Simulation summary

[HSE06] Be1 Pt2 S3 in #119, carriers: both (remark: or more): hole mass in HSE06, in the heaviest direction = 50 mₑ
[HSE06] Ca1 Cu1 O2 in #12 (remark: or more, without spin-orbit coupling): hole mass in HSE06, in the heaviest direction = 50 mₑ
[HSE06] ZnAlAsSe in P-3m1 (remark: or more): hole mass in HSE06, in the heaviest direction = 50 mₑ
[HSE06] Ge5 S18 in #3, carriers: holes (remark: or more): hole mass in HSE06, in the heaviest direction = 50 mₑ
[HSE06] Au1 O3 V1 in #74, carriers: holes (remark: or more): hole mass in HSE06, in the heaviest direction = 50 mₑ